| Crystal | Space group | Case | Method | Remark | Result |
|---|---|---|---|---|---|
| amorphous indium zinc oxide with an atomic In:Zn ratio of 1:3 | - | Zn atom (bonded to 5 O at 1.93 to 2.45 Å), defect-free, melt-quenched sample 7 | r²SCAN | such values missed their lab check; a learned potential made the glass | C_Q(⁶⁷Zn) 29.4 MHz; quadrupolar asymmetry parameter η_Q 0.28 |
| gaseous NiCl2(tmeda) | - | name: dichloro(tetramethylethylenediamine)nickel | binary-encounter-Bethe (BEB) theory on Hartree-Fock orbitals with an ωB97M-V threshold | not checked against measurements | electron collisional ionisation rate coefficient in a Maxwellian plasma with kT_e = 2 eV 6.5e-16 m³/s; electron collisional ionisation rate coefficient in a Maxwellian plasma with kT_e = 3 eV 5.2e-15 m³/s; electron collisional ionisation rate coefficient in a Maxwellian plasma with kT_e = 5 eV 3.4e-14 m³/s; electron collisional ionisation rate coefficient in a Maxwellian plasma with kT_e = 10 eV 1.8e-13 m³/s |
| amorphous Ga2O3 | - | Ga atom (bonded to 4 O; 3.67 Å from the defect) at an O vacancy holding one H (charge -1; as H on metal; the missing O was bonded to 3 Ga; nearest metals Ga at 1.5 Å, Ga at 1.8 Å, Ga at 2.2 Å, Ga at 3.3 Å and Ga at 3.4 Å) | r²SCAN | not checked against measurements; a learned potential made the glass; metals trap two of the electrons; without the cell's charged background, about 0.2 eV higher per unit of positive charge; with the core hole its sign may differ | initial-state Ga 1s core-level shift (CLS) from the mean Ga binding energy in the defect-free film 0.27 eV; initial-state Ga 1s core-level binding energy shift relative to the same atom in the defect-free structure -0.12 eV |
| the reaction Al(CH3CH(CH2)CH3)Cl* → Al(CH3CH(CH2)CH3)* + Cl* on Al/Cu-terminated η2-CuAl(001) (axes b < c < a) | - | - | harmonic transition-state theory on rev-vdW-DF2 | this method missed its lab check on barriers | log10 k_f(200 °C) in s⁻¹ 7.6; log10 k_f(300 °C) in s⁻¹ 8.5; log10 k_f(400 °C) in s⁻¹ 9.1; log10 k_b (s⁻¹ per site, unit coverages) at 300 °C 9.1 |
| clean monoclinic HfO₂(-111) | - | reaction H2O → OH* + H* (dissociative adsorption), lateral cell size 1.31 nm² | transition-state theory on r2SCAN+rVV10 | this method missed its lab check on barriers; a lower path may exist | log10 of the first-order rate constant in s⁻¹ for barrier crossing from the adsorbed state at 100 °C 9.7; log10 of the first-order rate constant in s⁻¹ for barrier crossing from the adsorbed state at 200 °C 10.3; log10 of the first-order rate constant in s⁻¹ for barrier crossing from the adsorbed state at 300 °C 10.8; log10 of the first-order rate constant in s⁻¹ for barrier crossing from the adsorbed state at 400 °C 11.1 |
| bixbyite indium oxide | - | Zn–W defect pair (Zn_In–W_In), energetically preferred configuration in each charge state | HSE | not checked against measurements | relaxation volume in charge state +2 with the Fermi level at the valence band maximum -3.6 Å3; relaxation volume in charge state +2 with the Fermi level at the conduction band minimum 8.3 Å3; biaxial strain coefficient of the defect formation energy ((001) plane, tensile positive), lowest value over all orientations, charge state +2, Fermi energy at the valence-band edge 6 meV/%; (dE_f/dε_∥)_max over orientations, (001) biaxial strain, tension positive, q = +2, E_F = E_VBM 62 meV/%; dE_f/dε for uniaxial stress ∥ [110] (ε > 0 in tension, q = +2, E_F = E_VBM, min. over orientations) -15 meV/%; max ∂E_form/∂ε for [110] uniaxial stress, tension positive, maximum taken over orientations, charge state q = +2, ε_F = VBM 31 meV/% |
| WF₆ adsorbed on β-Si₃N₄(0001) bearing 6.0 Si–H bonds and 6.0 NH groups per nm² | - | adsorbed without dissociation, 0.67/nm² | RPBE-D3//r2SCAN+rVV10 | not checked against measurements; the gap nearly closes, so it's sensitive to the cell and method | adsorbate binding energy E_b (more negative = stronger binding) -0.35 eV |
| a-InGaZnO (In:Ga:Zn = 1:3:6) | - | Zn atom (bonded to 4 O at 1.92 to 2.11 Å) (the lower in coupling of 2 such), defect-free, melt-quenched sample 7 | HSE06 on r2SCAN geometries | such values missed their lab check; a learned potential made the glass | C_Q(⁶⁷Zn) 28.4 MHz |
| WC | P-6m2 | Au migration by the interstitial mechanism | optB86b-vdW on r2SCAN geometries | not checked against measurements | activation energy for migration within the (001) plane 2.47 eV; E_m (3D), upper bound 4.31 eV; highest saddle-point energy along the Au diffusion path relative to bulk Au 15.72 eV; ΔE (true interstitial − most stable form, on a host atom's site) 1.15 eV; interstitial migration energy E_m along a path that never takes a substitutional site 4.65 eV |
| amorphous ZrO₂ capacitor with TiN(001) electrodes and 5.2 excess O atoms per nm² | - | O atom (bonded to 3 Zr at 2.14 to 2.18 Å; 2.4 Å from the defect's centre; 3.9 Å into the amorphous ZrO2 from the electrode's outer plane) at an O vacancy (1.9 Å into the amorphous ZrO2 from the electrode's outer plane) in a stack | r2SCAN ΔSCF | atoms' shifts narrowly missed their lab check; one small model of the interface; a lower structure may be missing; the shift's zero is unsure by a few tenths of an eV | O 1s CLS vs. the mean BE 3–5.5 Å from the metal in defect-free a-ZrO₂ 0.04 eV |
| monoclinic ZrO2 | P21/c | Sc on Zr's site, charge +1, spin 1, about C1 symmetry, nucleus: O with 2 Zr at 2.04 to 2.08 Å and 1 Sc at 2.17 Å, 2.57 Å from the atom with the most spin | DD-PBE0 on HSE06 geometries | a lower, rearranged state exists | a_iso(¹⁷O) -6.94 MHz; electron–nuclear dipolar coupling constant T for ¹⁷O (A∥ = A_iso + 2T) -7.58 MHz; ¹⁷O quadrupolar coupling constant C_Q -1.63 MHz; atomic spin population (Voronoi partitioning) 0.091 electrons |
| InAlP2 (P-4m2) with Cd on 3.12% of the In sites (3.4×10²⁰ cm⁻³) | - | ordered alloy, periodic array of neutral dopants, at the undoped r2SCAN lattice, no spin-orbit coupling | LAK on r2SCAN geometries | the same calculation in HSE06 missed its lab check | rigid-band c-axis hole optical mass of the dopant-free host at the same carrier concentration 0.749 m0; m*_opt ⊥ c (rigid-band model of the undoped host at the same hole density) 0.591 m0 |
| 3C-silicon carbide | - | Fe-on-Si substitution (Fe_Si), 3C polytype, +1 charge state, spin 1/2, roughly D2d symmetry | PBEsol on HSE06 geometries | the ground state is unsure; may be spin-contaminated; not a gapped ground state in this method | integrated spin density summed over all C sites -0.02 electrons; integrated spin density summed over all Fe sites 0.93 electrons; integrated spin density summed over all Si sites 0.09 electrons |
| gaseous SnMe3(iPr) | - | name: isopropyltrimethyltin | binary-encounter-Bethe (BEB) theory on G0W0 levels//ωB97X-D3(BJ) | not checked against measurements | total electron impact ionisation cross-section at 10 eV 0.146 Å²; total electron impact ionisation cross-section at 12 eV 1.09 Å²; total electron impact ionisation cross-section at 15 eV 3.55 Å²; total electron impact ionisation cross-section at 20 eV 9.22 Å²; total electron impact ionisation cross-section at 30 eV 16.9 Å²; total electron impact ionisation cross-section at 50 eV 22.6 Å² |
| wurtzite-type ZnS with cadmium substituted on 50% of the cation sites | - | σ = 0, single SQS configuration, Zn₂₄Cd₂₄S₄₈ | r²SCAN | not checked against measurements | √(C_33^D/ρ) 5.11 km s⁻¹ |
| Ru₂Al₃ | #139 | Ru randomly substituted for Al, defect site fraction 3.0/100 overall, 5% on Al sites, FM initial guess, static ions, mean over x, y and z, σ = σ_↑ + σ_↓ | PBEsol + Kubo-Greenwood | over 15% unsure, as the sampled cells differ; spin mixing could raise it; relaxed without spin | electrical resistivity in the T → 0 limit 117 μΩ-cm; ratio of residual resistivity ρ_0 to defect content 39 μΩ cm per % of sites |
| hydroxylated α-cristobalite SiO₂(101) (single silanols, 4.9 OH/nm²) | - | Ga atom (bonded to 3 C, and to O of the surface) of intact adsorbed Ga(iPr)3, coverage = 0.61/nm2 | r2SCAN+rVV10 | - | minimum Ga–C bond length 1.99 Å; longest Ga–C bond length 2.01 Å; Ga–O bond length to the surface 2.19 Å; perpendicular height above the outermost heavy atom of the adsorbate-free substrate 2.0 Å |
| OsAl | Pm-3m | Pd migration by the vacancy mechanism, on Al's site, paired with a vacancy of Al | r²SCAN | - | Q_B(Pd, TS) from Bader charge analysis -1.09 e; Pd magnetic moment at the saddle point 0 μ_B; saddle-point relaxation volume 6.4 Å3; minimum Pd-Al distance at the transition state 2.58 Å; minimum Pd-Os distance at the transition state 2.67 Å |
| transition state of the gas-phase ligand exchange NbH3Cp2 + SiH2Cl2 → NbH2Cp2Cl + SiH3Cl | - | S = 0 pathway | ωB97X-D3(BJ) | - | absolute value of the imaginary frequency 128 cm⁻¹; r(Nb–Si) for the extra bond linking the two reactants 3.42 Å; MBO(Nb–Si) for the additional bond between reactants 1 and 2 0.14; sum of Hirshfeld atomic charges Σq over the fragment from reactant 1 0.43 e |
| Ar at the bcc-Mo Σ17 (530)[001] symmetric tilt grain boundary | - | 0.87 nm² per solute atom | GGA-PBEsol | only its sign in r2SCAN was checked against measurements | Rice-Wang strengthening energy per solute atom (positive = strengthening, negative = embrittling), solute left at its as-cleaved site -4.67 eV |
| Sb2Te3 | - | recoiling Te atom, tetradymite structure, bonded to 6 Sb, 140-atom cell at 0 K, at r2SCAN+rVV10's lattice, kicked about 3° off [11-20], 45° from pointing at a bonded neighbour, on a line that passes 0.2 Å from the Te atom 4.3 Å ahead, one trajectory after a recoil of 22.6 eV | r2SCAN molecular dynamics | may depend on the cell's size, as an interstitial ended nearer an image of its vacancy | residual Sb vacancy count 0.00; residual Te vacancy count 1; residual misplaced atom count (interstitial, shifted or anti-site) 2; N_repl (same-species replacements) 2; final distance of the primary recoil atom from its original lattice site 4.2 Å |
| Si₀.₅Ge₀.₅(100) with the buckled-dimer p(2×2) reconstruction, originally bare, with an adsorbed H density of 4.9 atoms nm⁻² | - | A = 1.23 nm² per surface cell | r2SCAN+rVV10 | one random arrangement of the alloy | N_broken (back bonds, per cell) 0 |
| otherwise clean InN(10-10) | - | reaction Ga(C2H5)3(g) + NH2* → NH(Ga(C2H5)2)* + C2H6(g) (exchange with a surface group; the two bonds swap partners) at a surface In atom, a neighbouring N bears H, 1.61 nm² cell | RPBE//r2SCAN+rVV10 | not checked against measurements; other bonds change too; the surface rearranged as it relaxed | E(separated products) − E(separated reactants) 0.61 eV; energy of the adsorbed products relative to the separated reactants, before desorption 0.78 eV; product desorption energy -0.17 eV |
| Ca/Ti co-substituted wurtzite GaN with cation-site fractions of 16.7% Ca and 16.7% Ti | - | (0001)-oriented film at +2% epitaxial strain, biaxial, one Ga₃₂Ca₈Ti₈N₄₈ special quasirandom structure, uniform switching through the hexagonal layered (h-BN-type) phase | LDA | not checked against measurements | barrier height for polarization switching 265.3 meV per formula unit; relative energy of the reversed state (initial state = 0, dopants not redistributed) 1.3 meV per formula unit; P_sp (half the switching charge along c) 113.4 μC cm⁻² |
| W₂C (ditungsten carbide) | #162 | vacancy-mediated Fe diffusion, W-site substitutional–vacancy pair, vacancy also on the W site | optB86b-vdW on r2SCAN geometries | - | μ(Fe) in the lowest-energy state 1.56 μ_B |
| diamond(001)-2×1 with the rest of the surface covered by H | - | reaction C2H2(g) → C2H2* (addition to dangling bonds; one C atom bonds to the bare site) at a bare C atom, adjacent C-H group, surface supercell of 1.01 nm² | ωB97M-V//r2SCAN+rVV10 | r2SCAN+rVV10 missed its lab check on barriers | E_a (relative to the adsorbed state) 0.31 eV; transition-state energy relative to the separated reactants 0.07 eV; E_a,rev 1.52 eV |
| amorphous gallium zinc oxide with an atomic Ga:Zn ratio of 5:1 | - | Ga atom (bonded to 4 O; 3.84 Å from the defect) at interstitial H (charge -1; as H on metal; nearest metals Ga at 1.6 Å, Ga at 2.1 Å, Ga at 2.5 Å, Ga at 3.0 Å and Ga at 3.7 Å) | HSE06 on r2SCAN geometries | such values missed their lab check; a learned potential made the glass; usually not the lowest form at this charge; includes a lasting rearrangement of the glass | nuclear quadrupole coupling constant C_Q of ⁷¹Ga 8.1 MHz |
| slab of hexagonal wurtzite AlN(0001) in contact on both sides with the (0001) surface of short-circuited ruthenium electrodes | - | 8 cation planes thick, hcp Ru strained to fit the film, abrupt single-domain model, with 1 N added for each outermost cation at its top interface, polarized toward the top interface | TASK on r2SCAN+rVV10 geometries | not checked against measurements; sensitive to the k-mesh in the reference capacitor | electron barrier shift ΔΦ_e at the upper interface (nonstoichiometric minus stoichiometric) 0.12 eV |
| interstitial-type O defect near the boundary of a SiO₂ layer on Si₃N₄ | - | depth of 1.4 Å in amorphous Si₃N₄ from interface 2, 2 Si neighbor(s) in charge state +2, 2 Si neighbor(s) in charge state -2 | HISS | one site in one model; a metastable level in HSE06; its depth differs with its charge; the same calculation in HSE06 missed its lab check | (0/-1) charge transition level above the VBM of amorphous Si₃N₄ 2.96 eV; (-1/-2) charge transition level above the VBM of amorphous Si₃N₄ 1.11 eV |
| CH₂N(CH₂)CH₂/Pt(111) | - | - | rev-vdW-DF2 | - | net adsorbate charge (Bader partitioning of the electron density) 0.22 e; work-function difference between the surface with and without the adsorbate, one adsorbate per 1.29 nm² -0.90 eV; ω_max of the adsorbate (harmonic) 3066 cm⁻¹ |
| a-InGaZnO (In:Ga:Zn = 3:2:1) | - | Ga atom (bonded to 4 O at 1.82 to 1.90 Å), defect-free, melt-quenched sample 8 | HSE06 on r2SCAN geometries | such values missed their lab check; a learned potential made the glass | nuclear quadrupole coupling constant C_Q of ⁷¹Ga 22.1 MHz |
| amorphous Ga-Zn oxide (Ga:Zn = 2:1) | - | O atom (bonded to 2 Ga and 2 Zn; 3.84 Å from the defect) at interstitial H (charge -1; as H on metal; nearest metals Ga at 1.6 Å, Zn at 2.5 Å, Zn at 3.0 Å, Zn at 3.1 Å and Zn at 3.2 Å) | r²SCAN | not checked against measurements; a learned potential made the glass; usually not the lowest form at this charge; without the cell's charged background, about 0.2 eV higher per unit of positive charge; with the core hole its sign may differ | initial-state O 1s core-level shift (CLS) from the mean O binding energy in the defect-free film 0.21 eV; initial-state O 1s core-level binding energy shift relative to the same atom in the defect-free structure 0.02 eV |